Calculated properties

B4 magnesium selenide | DFT (LDA) | volume: 25.3 Å³/atom
CoCl2, sheet | DFT (LDA) (remark: doubtful: it includes the strain energy of another functional's geometry) | formation energy: -0.62 eV/atom
SnTaS$_4$ (P2/m, monoclinic) | DFT (LDA) | calculated band gap: 0.00 eV
MoSTe, two-dimensional structure, bilayer, 0° twist, S atop Te | PET-OMAD-S+D3(BJ) (machine-learned potential) | interlayer binding energy of the bilayer: 0.736 J/m2